Simulation summary

crystal	symmetry	system	functional	mean electron mass [electron masses]
rhombohedral ordered ZnS0.2Se0.4Te0.4	No. 160	-	GGA-PBE	0.08
Pb2TiSnO6	P4mm	-2.4% uniaxial strain along [001]	GGA-PBE	0.46
monoclinic ordered Ta1.5Nb0.5O5	No. 6	-1.2% (001) biaxial strain	GGA-PBEsol	0.57
orthorhombic AlGaMgO4	No. 74	-	GGA-PBEsol	0.32